Simulation summary

[PBEsol] delta-FeAl₃Si₂ (#60), germanium-on-silicon substitution, 1 in 8: D(E) averaged from about 0.4 eV below to about 0.4 eV above E_F = 0.264 states/eV per atom
[HSE06] Cu₄AlInS₆ (#8): D(E) averaged from about 0.4 eV below to about 0.4 eV above E_F = 0.406 states/eV per atom, ΔE_mix vs. Imm2 Cu₂AlS₃ and Imm2 Cu₂InS₃ = 4.575 meV/atom
[r2SCAN+D3(BJ)] RhSi₂ (#64), neutral vacant rhodium site, 48-atom cell: D(E) averaged from about 0.4 eV below to about 0.4 eV above E_F = 0.289 states/eV per atom
[r2SCAN] Pt₂In₃ (#164), rhodium-on-platinum substitution, 1 in 12: D(E) averaged from about 0.4 eV below to about 0.4 eV above E_F = 0.246 states/eV per atom